DFT results

Q: What does HSE06 give for a bromine atom occupying an astatine lattice site (2-fold site) in a sheet of LaAt₃ (1 of 24 replaced) (remark: doubtful: it includes the strain energy of another functional's geometry)?
A: The ΔE_sub is -0.50 eV.

Task: estimate the PBEsol result for monoclinic In₃NPSb in Cm.
Answer: average DOS within approximately ±0.4 eV of the Fermi level 0.148 states/eV per atom

Q: What does PBEsol give for Mn3Cr5Co4Ge4 in P-43m (remark: doubtful)?
A: The mean atomic volume is 11.6 Å³ per atom.

Q: What does r2SCAN give for the (110) surface of Cs2AgFeCl6 in Fm-3m (10.7 Å film) (remark: not the ground state)?
A: The CBM depth below vacuum is 5.46 eV.

Task: estimate the SOGGA result for the (110) tetragonal FeCo₂Pt₃Ni₂ surface in P4mm (9.4 Å thick) (remark: doubtful: it includes the strain energy of another functional's geometry).
Answer: γ_surf 2.60 J/m2

Q: What does PBEsol give for a neutral ruthenium-on-vanadium antisite defect in tetragonal Sc₄VRu₅ in P4/mmm (40 atoms/cell)?
A: The average DOS within approximately ±0.4 eV of the Fermi level is 0.749 states/eV per atom.

Task: estimate the r2SCAN+rVV10 result for an arsenic atom occupying an oxygen lattice site (site 1 of 4) in monoclinic Ba₂ZnO₃ in C2/c (1 of 12 replaced).
Answer: ΔE_sub 5.11 eV

Task: estimate the HSE06 result for a neutral missing molybdenum atom (site 1 of 3) in tetragonal Mo₇Ag in P4/mmm (32 atoms/cell).
Answer: average DOS within approximately ±0.4 eV of the Fermi level 0.635 states/eV per atom

Task: estimate the LDA (VWN) result for the (0001) hexagonal Mn₃Co surface in P6₃/mmc (7.8 Å thick).
Answer: average DOS within approximately ±0.2 eV of the Fermi level 1.334 states/eV per atom

Q: What does PBEsol give for trigonal Nb₃TiC₂Ge₂ in P3m1?
A: The incompressibility is 194 GPa.

Q: What does WC give for a (001)-oriented slab of ScNbGe (thickness t ≈ 7 Å (ordered-cell indices), La substitution at the outermost Sc sites)?
A: The average DOS within approximately ±0.2 eV of the Fermi level is 0.932 states/eV per atom.

Q: What does rMS-RPBEl give for a germanium atom occupying a tin lattice site in rhombohedral ZnIn₂SnO₆ in R3 (1 of 7 replaced) (remark: doubtful: it includes the strain energy of another functional's geometry)?
A: The ΔE_sub is 0.07 eV.

Task: estimate the HSE06 result for the (101) tetragonal SrCoZnP surface in P4/nmm (3.5 Å thick).
Answer: spin polarisation near the Fermi level 14.64 % and largest atomic spin magnetic moment 1.306 Bohr magnetons

Task: estimate the PBEsol result for a tin atom occupying a gallium lattice site in hexagonal GaAl₅ in P6̄m2 (1 of 4 replaced).
Answer: average DOS within approximately ±0.4 eV of the Fermi level 0.411 states/eV per atom

Q: What does r2SCAN give for orthorhombic Co₇Pd₄Ni₅ in Pmm2?
A: The enthalpy of formation is 0.06 eV atom⁻¹.

Q: What does r2SCAN+D3(BJ)-ATM give for an aluminum atom occupying a gallium lattice site (6-fold site) in monoclinic Y₃Cu₂Ga₉ in C2/m (1 of 18 replaced) (remark: doubtful: the cells may differ in a second way, such as a distortion that only some of them made, so their differences needn't come from the stated change)?
A: The ΔE_sub is -0.03 eV.

Q: What does AM05 give for tetragonal Rb₂PdH₄ in I4/mmm (remark: doubtful)?
A: The hole eff. mass (directional harmonic avg.) is 7.623 mₑ.

Task: estimate the mBEEF result for the (100) monoclinic In₂Ga₂S₃Se₃ surface in C2 (19.0 Å thick) (remark: doubtful: it includes the strain energy of another functional's geometry).
Answer: γ_surf 0.23 J/m2

Task: estimate the r2SCAN result for the (100) monoclinic Cd₆SSe₄Te surface in C2 (12.9 Å thick).
Answer: calculated smallest direct gap 1.601 eV

Q: What does WC give for a (010) film of Ru3Ga2Al (about 13 Å thick ({110} on the underlying cubic axes), with Ge for the outermost Ga)?
A: The electron work function is 4.60 eV.

Task: estimate the r2SCAN+D3(BJ) result for a neutral missing selenium atom (site 1 of 4) in monoclinic Hf₃TaS₄Se₄ in Cm (24-atom cell, μ_i = μ_i(pure element)).
Answer: E_f 3.98 eV

Task: estimate the r2SCAN result for a neutral missing astatine atom in cubic thallium astatide in Fm3̄m (Tl-rich case, periodic cell with 32 atoms) (remark: doubtful).
Answer: E_f 1.29 eV

Task: estimate the BEEF-vdW result for an indium atom occupying a tin lattice site (site 2 of 2) in rhombohedral CuGaSn₂O₆ in R3 (1 of 8 replaced).
Answer: average DOS within approximately ±0.4 eV of the Fermi level 0.600 states/eV per atom

Task: estimate the r2SCAN+rVV10 result for a neutral missing oxygen atom (site 3 of 4) in monoclinic LiFeW₂O₈ in C2/c (48 atoms/cell) (remark: not the ground state).
Answer: total spin moment m_s of the cell 18 Bohr magnetons and largest atomic spin magnetic moment 3.865 Bohr magnetons